Computed values

- tetragonal gold monoiodide (#138): r2SCAN+D4 enthalpy of formation -0.05 eV/atom [observed: formation enthalpy 0.2 kcal/mol, or 0.0043 eV/atom (298 K)]
- ε-Cu3Sn (Cmcm): r2SCAN enthalpy of formation 0.03 eV/atom [observed: Cu3Sn (ε): formation enthalpy -31 kJ/mol (298 K)]